Computed values

DFT-PBEsol predicts that In2GaP3 in P3m1 has a lattice constant a of 4.052 Å, a length of lattice vector c of 9.960 Å, a mass density of 4.599 g cm⁻³, a nearest-neighbor distance averaged over all atoms of 2.447 Å, a minimum first-shell distance around P of 2.351 Å and a distance from P to its farthest first-shell neighbor of 2.547 Å.
PET-OMat-S (machine-learned potential) gives Mn3Fe3Sn2N2 in P-4m2 a Hill-averaged shear modulus GH of 47.11 GPa, a polycrystalline Young's modulus (Hill) of 121.1 GPa, a C11 of 164.1 GPa, a C12 of 61.83 GPa, a C13 of 59.14 GPa and a C33 of 159.8 GPa.
WC gives Cs2Li2TeSe3 in P3m1 (at 0.5 GPa) (remark: doubtful) a hole effective mass (harmonic mean over directions) of 1.537 m_0.
DFT-PBE gives In4Ga4P5As3 in Cm (Cm order with 58% unlike pairs) a mass density of 4.710 g cm⁻³, a nearest-neighbor distance averaged over all atoms of 2.472 Å, a lattice constant a of 14.29 Å, a cell length b of 8.226 Å, a length of lattice vector c of 7.142 Å and a conventional unit cell angle β of 110.1 °.